Computed values

Crystal & Symmetry & Method & Calculated band gap [eV] \\
\hline
NaCl-type uranium monobismuthide & - & HISS & 0.00 \\
TiCu2Al5 & I4/mmm & HSE06 & 0.00 \\
MgLaIrGe2 & C2 & HSE06 & 0.00 \\
WPd & P4/nmm & HSE06 & 0.00 \\